Computed values

Within transition-state theory on r2SCAN+rVV10, the reaction Hf(MeCp)2Me(OMe) → Hf(MeCp)2(OMe)* + Me* (Hf(MeCp)2Me(OMe) = methoxo(methyl)bis(methylcyclopentadienyl)hafnium) at a full inhibitor layer of bis(dimethylamino)dimethylsilane (bound by SiMe2(NMe2)2 → SiC4H12N* + C2H6N*; 1.3 per nm²) on bare W(110) (1.48 nm² cell, gas at 10 Pa) (remark: not checked against measurements; an unconfirmed saddle; the inhibitors move aside, over an unknown barrier; with estimated vibrations) is found to have a log10 of the prefactor of the reaction from the adsorbed state in s⁻¹ (250 °C) of 9.7 and a log10 of the rate constant of the reaction from the adsorbed state in s⁻¹ (250 °C) of -9.0.
The reaction Hf(NMe2)4 → Hf(NMe2)3* + NMe2* (Hf(NMe2)4 = tetrakis(dimethylamido)hafnium) at a full inhibitor layer of butylphosphonic acid (bound by BuPO3H2 → PC4H10O3* + H*; 3.8 per nm²) on pristine C54-TiSi2(001) (1.57 nm² cell, gas at 10 Pa) was studied in transition-state theory on r2SCAN+rVV10 (remark: not checked against measurements; from a constrained structure, not a true saddle; the slab has a lower form; the top may be a constrained point on the way into the layer; with estimated vibrations), where its log10 of the prefactor of the reaction from the adsorbed state in s⁻¹ (250 °C) equals 8.1 and its log10 of the rate constant of the reaction from the adsorbed state in s⁻¹ (250 °C) equals -10.7.
The reaction Ru(dmbd)(CO)3 → RuC9H10O3(NH2)* (in which the surface's Si-N bond parts, with what it took from the surface in brackets; Ru(dmbd)(CO)3 = tricarbonyl(2,3-dimethylbutadiene)ruthenium) at a full inhibitor layer of acetylacetone (enol) (bound by Hacac + NH2* → C5H7O2* + NH3; 3.4 per nm²) on amorphous Si3N4 with 4.3 NH2 and 4.3 NH per nm² (1.16 nm² cell, gas at 10 Pa) was studied in transition-state theory on r2SCAN+rVV10 (remark: not checked against measurements; from a constrained structure, not a true saddle; its edge-sharing tetrahedra may be unusually reactive; one patch of a glass that a learned potential made; other bonds change too; the slab has a lower form; with estimated vibrations), where its log10 of the prefactor of the reaction from the adsorbed state in s⁻¹ (250 °C) equals 11.3 and its log10 of the rate constant of the reaction from the adsorbed state in s⁻¹ (250 °C) equals -26.7.
Within transition-state theory on r2SCAN+rVV10, the reaction Ru(acac)2(CO)2 → Ru(acac)2(CO)* + CO (Ru(acac)2(CO)2 = bis(acetylacetonato)dicarbonylruthenium) at a full inhibitor layer of (dimethylamino)trimethylsilane (bound by SiMe3(NMe2) + H* → SiC3H9* + C2H7N; 2.8 per nm²), less one molecule per cell, on amorphous SiO2 with 4.1 OH per nm² (1.45 nm² cell, gas at 10 Pa) (remark: not checked against measurements; an unconfirmed saddle; crowded by its periodic images; one patch of a glass that a learned potential made; the slab has a lower form; with estimated vibrations) is found to have a log10 of the prefactor of the reaction from the adsorbed state in s⁻¹ (250 °C) of 11.0 and a log10 of the rate constant of the reaction from the adsorbed state in s⁻¹ (250 °C) of -8.6.
The reaction MoCl5 → MoCl4* + Cl* at a full inhibitor layer of ethanol (bound by EtOH + OH* → C2H5O* + H2O; 5.9 per nm²), less one molecule per cell, on a-HfO2 (6.7 OH/nm²) (1.19 nm² cell, gas at 10 Pa) was studied in transition-state theory on r2SCAN+rVV10 (remark: not checked against measurements; its electronic state is in doubt; one patch of a glass that a learned potential made; with estimated vibrations), where its log10 of the prefactor of the reaction from the adsorbed state in s⁻¹ (400 °C) equals 10.7 and its log10 of the rate constant of the reaction from the adsorbed state in s⁻¹ (400 °C) equals -2.3.
Within transition-state theory on r2SCAN+rVV10, the reaction Ru(tmm)(CO)3 → C7H5O3Ru* + H* (by C-H scission; Ru(tmm)(CO)3 = tricarbonyl(trimethylenemethane)ruthenium) at a full inhibitor layer of hexanethiol (bound by HexSH → C6H13S* + ½ H2; 5.7 per nm²) on bare ruthenium(0001) (1.57 nm² cell, gas at 10 Pa) (remark: not checked against measurements; from a constrained structure, not a true saddle; the inhibitors move aside, over an unknown barrier; with estimated vibrations) is found to have a log10 of the prefactor of the reaction from the adsorbed state in s⁻¹ (250 °C) of 12.5 and a log10 of the rate constant of the reaction from the adsorbed state in s⁻¹ (250 °C) of -21.7.
The reaction [C2H3O2]* + MoCl5 → Cl* + [C2H3O2]MoCl4* at a full inhibitor layer of acetic acid (bound by AcOH → C2H3O2* + ½ H2; 6.8 per nm²), less one molecule per cell, on bare cobalt(0001) (1.47 nm² cell, gas at 10 Pa) was studied in transition-state theory on r2SCAN+rVV10 (remark: not checked against measurements; from a constrained structure, not a true saddle; the adsorbed precursor is ionized, so this holds only at about one per cell; the rate leaves out the wait in a deeper state, so may be far too fast; the top may be a constrained point on the way into the layer; with estimated vibrations), where its log10 of the prefactor of the reaction from the adsorbed state in s⁻¹ (400 °C) equals 12.2 and its log10 of the rate constant of the reaction from the adsorbed state in s⁻¹ (400 °C) equals 9.9.
Within transition-state theory on r2SCAN+rVV10, the reaction [CH3O]* + Ru(dmbd)(CO)3 → [CH3O]Ru(dmbd)(CO)2* + CO (Ru(dmbd)(CO)3 = tricarbonyl(2,3-dimethylbutadiene)ruthenium) at a full inhibitor layer of trimethoxy(propyl)silane (bound by Si(nPr)(OMe)3 → SiC5H13O2* + CH3O*; 1.7 per nm²), less one molecule per cell, on bare TiN(100) surface (1.78 nm² cell, gas at 10 Pa) (remark: not checked against measurements; from a constrained structure, not a true saddle; its electronic state is in doubt; the constraint may raise the top; with estimated vibrations) is found to have a log10 of the prefactor of the reaction from the adsorbed state in s⁻¹ (250 °C) of 13.1 and a log10 of the rate constant of the reaction from the adsorbed state in s⁻¹ (250 °C) of -13.5.
The reaction O-H* + MoCp2H2 → O-MoH2(C5H5)* + CpH (MoCp2H2 = bis(cyclopentadienyl)dihydridomolybdenum) at a full inhibitor layer of acetic acid (bound by AcOH + OH* → C2H3O2* + H2O; 5.4 per nm²) on a-Al2O3 (7.2 OH/nm²) (1.11 nm² cell, gas at 10 Pa) was studied in transition-state theory on r2SCAN+rVV10 (remark: not checked against measurements; one patch of a glass that a learned potential made; the reference layer relaxed to a lower form; the slab has a lower form; with estimated vibrations), where its log10 of the prefactor of the reaction from the adsorbed state in s⁻¹ (250 °C) equals 12.3 and its log10 of the rate constant of the reaction from the adsorbed state in s⁻¹ (250 °C) equals -27.1.
Within transition-state theory on r2SCAN+rVV10, the reaction MoO2(acac)2 → MoO(acac)2* + O* (MoO2(acac)2 = bis(acetylacetonato)dioxomolybdenum) at a full inhibitor layer of butanethiol (bound by BuSH → C4H9S* + ½ H2; 5.9 per nm²), less one molecule per cell, on bare Mo(110) (1.54 nm² cell, gas at 10 Pa) (remark: not checked against measurements; from a constrained structure, not a true saddle; the inhibitors move aside, over an unknown barrier; the top may be a constrained point on the way into the layer; with estimated vibrations) is found to have a log10 of the prefactor of the reaction from the adsorbed state in s⁻¹ (250 °C) of 12.1 and a log10 of the rate constant of the reaction from the adsorbed state in s⁻¹ (250 °C) of -11.7.
The reaction CoCp2 → Co(C5H5)* + C5H5* (CoCp2 = bis(cyclopentadienyl)cobalt) at a full inhibitor layer of acetylacetone (enol) (bound by Hacac → C5H7O2* + ½ H2; 2.7 per nm²), less one molecule per cell, on bare copper(111) (1.48 nm² cell, gas at 10 Pa) was studied in transition-state theory on r2SCAN+rVV10 (remark: not checked against measurements; an unconfirmed saddle; the inhibitors move aside, over an unknown barrier; with estimated vibrations), where its log10 of the prefactor of the reaction from the adsorbed state in s⁻¹ (250 °C) equals 12.7 and its log10 of the rate constant of the reaction from the adsorbed state in s⁻¹ (250 °C) equals -1.7.
The reaction O-H* + Ru(tmm)(CO)3 → O-Ru(CO)3(tmm·H)* (Ru(tmm)(CO)3 = tricarbonyl(trimethylenemethane)ruthenium) at a full inhibitor layer of (dimethylamino)trimethylsilane (bound by SiMe3(NMe2) + H* → SiC3H9* + C2H7N; 2.5 per nm²) on model Ru native oxide: disordered RuO2 overlayer on Ru(0001), 3.8 OH per nm² (1.57 nm² cell, gas at 10 Pa) was studied in transition-state theory on r2SCAN+rVV10 (remark: not checked against measurements; a surface atom is drawn up, over an unknown barrier; from a constrained structure, not a true saddle; one patch of a glass that a learned potential made; the true top may be higher; with estimated vibrations), where its log10 of the prefactor of the reaction from the adsorbed state in s⁻¹ (250 °C) equals 12.4 and its log10 of the rate constant of the reaction from the adsorbed state in s⁻¹ (250 °C) equals -10.6.
Within transition-state theory on r2SCAN+rVV10, the reaction O-H* + MoCl5 → O-MoCl4* + HCl at a full inhibitor layer of butanethiol (bound by BuSH + OH* → C4H9S* + H2O; 2.7 per nm²), less one molecule per cell, on a-TiO2 (4.1 OH/nm²) (1.46 nm² cell, gas at 10 Pa) (remark: not checked against measurements; from a constrained structure, not a true saddle; one patch of a glass that a learned potential made; the true top may be higher; with estimated vibrations) is found to have a log10 of the prefactor of the reaction from the adsorbed state in s⁻¹ (400 °C) of 13.2 and a log10 of the rate constant of the reaction from the adsorbed state in s⁻¹ (400 °C) of 2.4.